Computed values

Cu_Ge^× (site 1 of 2) in barium copper germanide (Ba2CuGe3) (Fmmm, no. 69) (24-atom cell) was studied in r²SCAN+SOC, where its DOS near EF (about ±0.4 eV) equals 0.422 states/eV per atom.
Hf substituting for Sc (site 2 of 3) in Sc5Ir3 (P-1) (1 in 20) was studied in PBEsol, where its DOS near EF (about ±0.4 eV) equals 0.778 states/eV per atom.
Within rev-vdW-DF2, V_Cu^× (site 2 of 3) in RuCu3Al4 intermetallic (P4/mmm, no. 123) (32-atom cell) is found to have a DOS near EF (about ±0.4 eV) of 0.343 states/eV per atom.
indium gallium oxide (InGaO3) (P61, no. 169) was studied in r2SCAN, where its ΔEf equals -1.83 eV atom⁻¹.
C_O (site 1 of 2) in orthorhombic perovskite ScAlO3 (4.17% C) was studied in HSE06, where its computed largest Eg near the Fermi energy equals 2.156 eV, its computed gap between the highest occupied and lowest unoccupied levels equals 2.156 eV, its M_tot per cell equals 2 μB and its maximum site-projected spin moment equals 1.051 μB.
Within HISS, a (010)-oriented surface of scandium zirconium nitride (ScZr5N6) (C2/m, no. 12) (14.5 Å film) (remark: doubtful) is found to have a DOS near EF (about ±0.2 eV) of 0.277 states/eV per atom.
Al substituting for Ni in CoNiCu5 (I4mm) (1 in 5) was studied in PBEsol, where its DOS near EF (about ±0.4 eV) equals 0.598 states/eV per atom, its spin polarization around the Fermi energy equals -39.53 %, its M_tot per cell equals 8.943 μB and its maximum site-projected spin moment equals 1.602 μB.
Br_I in a sheet of actinium platinum iodide (AcPtI) (25% Br) was studied in HSE12, where its computed largest Eg near the Fermi energy equals 1.042 eV and its computed gap between the highest occupied and lowest unoccupied levels equals 1.042 eV.
Nb2WSi4Ge2 (C2) was studied in r2SCAN, where its crystallographic density Dx equals 7.891 g/cm³, its ⟨dNN⟩ equals 2.564 Å, its unit-cell parameter a equals 4.782 Å, its lattice parameter b equals 8.359 Å, its lattice constant c equals 6.604 Å and its lattice angle β of the conventional cell equals 90.16 degrees.
indium zirconium nitride (InZr5N4) (C2/m, no. 12) was studied in optB88-vdW, where its DOS near EF (about ±0.4 eV) equals 0.560 states/eV per atom.
Within HISS+SOC, C_B in strontium calcium platinum boride (SrCaPt8B2) (P6/mmm, no. 191) (25% C) is found to have a DOS near EF (about ±0.4 eV) of 0.312 states/eV per atom.
strontium gold arsenide (SrAuAs) (P-6m2, no. 187) was studied in r2SCAN, where its unit-cell parameter a equals 4.481 Å and its lattice constant c equals 12.85 Å.
Sc_W (next to 6 Se) in Mo1 Se3 Te5 W3 (P3m1, no. 156) (1 in 9) was studied in HSE06, where its computed largest Eg near the Fermi energy equals 0.228 eV and its computed gap between the highest occupied and lowest unoccupied levels equals 0.000 eV.
A (100)-oriented surface of Ti3Pd7 intermetallic (C2/m, no. 12) (20.6 Å film) was studied in HSE06, where its computed Eg equals 0.00 eV.
Within PBEsol, VW3Pd2 intermetallic (P4mm, no. 99) is found to have a volume of 14.8 A^3/atom.
Within HISS, TaNbCrFe intermetallic (P4mm, no. 99) is found to have a magnetic moment per atom of 0.32 μ_B/atom.
Within HSE06, Mo2CuAl3 intermetallic (P63/mmc, no. 194) is found to have a DOS near EF (about ±0.4 eV) of 0.344 states/eV per atom.
Within PBEsol+DMFT, C_S in 1T-NbS2 (12.5% C) is found to have a maximum PM-phase persistent d-shell moment of 0.147 μB and a max. d-shell μ_inst of 1.675 μB.
V_Hf^× in Hf2ZrCo9 intermetallic (C2/m, no. 12) (36-atom cell) was studied in r2SCAN, where its DOS near EF (about ±0.4 eV) equals 0.969 states/eV per atom, its spin polarization around the Fermi energy equals -49.65 %, its M_tot per cell equals 35.87 μB and its maximum site-projected spin moment equals 1.734 μB.
Within r²SCAN+rVV10, a freestanding sheet of B1 Se1 (R-3m, no. 166) (4 layers) is found to have an electron affinity of 2.93 eV.
Within SevenNet-0 (machine-learned potential), MnFe5Ni4 intermetallic (Pmmm, no. 47) is found to have a shear modulus (VRH average) of 65.07 GPa, a VRH-averaged elastic modulus E of 173.4 GPa, a Hill-averaged Poisson ratio of 0.332, a longitudinal acoustic velocity (polycrystalline average) of 5.470 km/s, a polycrystalline transverse sound velocity of 2.740 km/s and a Debye temperature from elastic constants of 412.7 K.
K3Na2I5 (Immm) was studied in r²SCAN+D3(BJ)-ATM, where its volume equals 39.2 A^3/atom.
Within r2SCAN, a (110)-oriented surface of magnesium nickel hydride (MgNi2H3) (Cmce, no. 64) (9.9 Å film) is found to have an E_vac − EF of 4.01 eV.
zirconium palladium silicide (ZrPdSi) (Pnma, no. 62) was studied in r²SCAN+rVV10, where its computed gap between the highest occupied and lowest unoccupied levels equals 0.000 eV.
Within r2SCAN, MoCuAl2 intermetallic (P4/mmm, no. 123) is found to have a unit-cell parameter a of 3.996 Å and a lattice constant c of 3.497 Å.
Within r2SCAN, a neutral Se-on-Te antisite (site 1 of 3) in MgCd3SeTe3 (R3m) (32-atom cell) is found to have a computed largest Eg near the Fermi energy of 1.198 eV and a computed gap between the highest occupied and lowest unoccupied levels of 1.198 eV.
A (110)-oriented surface of Fe3Co2Pt4Ni intermetallic (Pmm2, no. 25) (6.4 Å film) was studied in r2SCAN, where its magnetic moment per atom equals 1.60 μ_B/atom.
Within PBEsol+DMFT, C15 HfFe2 (Fd-3m) is found to have a maximum PM-phase persistent d-shell moment of 0.958 μB and a max. d-shell μ_inst of 2.030 μB.
Pb_Sn in Sc4Ru2GaSn intermetallic (R-3m, no. 166) (1 in 4) was studied in r²SCAN+SOC, where its substitution energy E_sub equals 0.64 eV.
B substituting for Ge (site 3 of 10) in Sn2Ge5 (Cm) (1 in 30) was studied in PET-OMAD-S (machine-learned potential), where its substitution energy E_sub equals 0.75 eV.
a (001)-oriented B1 CdO surface (21.2 Å film) was studied in r2SCAN, where its absorptance of the freestanding film at 193 nm equals 21.82 %.
orthorhombic MgSiO3 perovskite was studied in CAM-B3LYP, where its computed largest Eg near the Fermi energy equals 11.57 eV and its computed gap between the highest occupied and lowest unoccupied levels equals 11.57 eV. Experimentally, MgSiO3 (enstatite, Pbca) has a band gap of 8.8 eV (300 K, normal-incidence specular reflectance).